First-principles data

monoclinic HgBa₂SbP in P2₁/m, no. 11 by r2SCAN+rVV10 => field gradient Vzz (Sb) -19.9 ×10²¹ V/m², field gradient's asymmetry (Sb) 0.73, quadrupole coupling size (Sb) 261 MHz, highest NQR line (Sb) 72.2 MHz, field gradient Vzz (P) 7.45 ×10²¹ V/m², field gradient's asymmetry (P) 0.39
trigonal AgPtPd in P3m1, no. 156 by DFT (r2SCAN) => unscreened plasma energy of free electrons 6.48 eV, least unscreened plasma energy over polarisations 5.35 eV, lowest plasmon 23.86 eV, plasmonic quality −ε1/ε2 at 633 nm 0.78, sunlight absorbed by an opaque piece 28 %, daylight through a 10 nm film 27 %
tetragonal Ga₈Fe₄Y in I4/mmm, no. 139 by DFT (r2SCAN) => states at the Fermi level per eV per atom of its element (Y 4d) 0.41, states at the Fermi level per eV per atom of its element (Fe 3d) 0.70, states at the Fermi level per eV per atom of its element (Ga 4s) 0.036, states at the Fermi level per eV per atom of its element (Ga 4p) 0.19
Sr6CaSn(BO3)6 in R-3 by DFT (r2SCAN) => electrons per atom (filled shells, O 2p) 5.1, band centre from the valence band top (filled shells, O 2p) -2.30 eV
triclinic ReTe₂Cl₁₂ in P1̄, no. 2 by r2SCAN+rVV10 => nearest neighbours (Te–Cl) 2.33 Å, nearest neighbours (Re–Cl) 2.35 Å
orthorhombic W₂Ta in Fmmm, no. 69 by DFT (r2SCAN) => interband ε2 (3 eV) 19, interband ε2 (5 eV) 18
LaBO3 in Pnma by hybrid DFT (HSE06) => calculated band gap 6.68 eV
tetragonal MgLaGe₂ in I4₁/amd, no. 141 by DFT (r2SCAN) => mean interband ε2 from 800 to 2500 nm 30
orthorhombic Sn₃AlTi₁₂ in Pmmm, no. 47 by DFT (r2SCAN) => states at the Fermi level 0.78 per eV per atom
orthorhombic Zn₂IrSc₃ in Cmmm, no. 65 by DFT (r2SCAN) => unscreened plasma energy of free electrons 3.99 eV, least unscreened plasma energy over polarisations 3.36 eV, lowest plasmon 13.47 eV, plasmonic quality −ε1/ε2 at 633 nm 0.09, sunlight absorbed by an opaque piece 46 %, daylight through a 10 nm film 31 %
tetragonal BiZn₁₂ in I4/mmm, no. 139 by DFT (r2SCAN) => interband ε2 (0.5 eV) 247, interband ε2 (0.75 eV) 172, interband ε2 (1 eV) 101, interband ε2 (1.25 eV) 61, interband ε2 (1.5 eV) 46, interband ε2 (2 eV) 27
monoclinic MnCoLi₃O₅ in C2/m, no. 12 by r2SCAN+U shifted to the HSE06 gap => onset of direct absorption at 1 per μm 3.75 eV, calculated onset above band gap 0.04 eV, onset of direct absorption at 10 per μm 4.25 eV, direct absorption at 589 nm 0.00 per μm, efficiency of an ideal solar cell 0.5 μm thick by direct absorption 0.4 %
Sr2Al2Ge3 in C2/m by DFT (r2SCAN) => bulk modulus 51 GPa
hexagonal CdPd₂Gd in P6₃/mmc, no. 194 by DFT (r2SCAN) => site moments (Gd) 7.09 μB
DyPt2Si2 in I4/mmm by DFT (r2SCAN) => colour CIELAB (L*) 76, colour CIELAB (a*) -2, colour CIELAB (b*) 7, colour CIELAB (C*) 7
MgZr5In6 in C2/m by DFT (r2SCAN) => shear modulus 52.6 GPa, Young's modulus 133 GPa, Poisson ratio 0.26, density 7.41 g/cm³, hydrostatic bulk modulus 92.7 GPa, universal anisotropy index 0.43